At the HISS level, an O vacancy whose neighbors include 2 N in place of 2 O, near the interface of a-HfO2 on a-In2O3 (2.4 Å into the amorphous In2O3 from interface 1) (remark: one site in one model; the glass itself may hold the carrier; a nearby site is lower; a lower state of another sort isn't counted; includes a wider rearrangement of the stack; the same calculation in HSE06 missed its lab check) shows an E_t − E_v (+2/0), a-In2O3 of 2.13 eV.